Computed values

1. La2N [R-3m]: GGA-PBEsol density 6.38 g/cm³, energy above competing phases 24 meV/atom, states at Fermi level 1.05 per eV per atom
2. Li3SbS4 [Pmn21]: r²SCAN bulk modulus 31 GPa
3. BiCdSb(100) surface [P1]: r2SCAN+rVV10 surface energy 0.5 J/m²
4. Ca2IrSn2 [C2/m]: r²SCAN density 6.66 g/cm³, energy above competing phases 2 meV/atom, cohesive energy 4.23 eV/atom, states at Fermi level 0.53 per eV per atom